Calculated properties

- BaF₈Hg₂ (C2): r2SCAN volume 15.3 Å³/atom
- AgLa₂LiO₂S₂ (P4̄m2): r2SCAN distance to the next valence band 0.00 eV
- Ra3In2UO9 (P-3m1): HSE06 computed least direct gap 3.17 eV, computed band gap with spin-orbit coupling 2.95 eV, computed least direct gap with spin-orbit coupling 2.99 eV
- C4H10N12O2 (Cc): r²SCAN+rVV10 nearest neighbours (H–N) 1.01 Å, nearest neighbours (O–N) 1.29 Å, nearest neighbours (C–N) 1.31 Å, nearest neighbours (N–N) 1.32 Å
- Rb8As2Te (Immm): r²SCAN+rVV10 mean Bader charge (Rb) 0.69 e, mean Bader charge (As) -2.00 e, mean Bader charge (Te) -1.53 e
- Co₂Hf₂Zn (Immm): r2SCAN formation energy -0.29 eV/atom
- Al₃Pd₇ (C2/m): r2SCAN states at the Fermi level 0.29 per eV per atom
- Ga₂Sc₂Zr (P4/mbm): r2SCAN interband ε2 (3 eV) 11, interband ε2 (5 eV) 8.5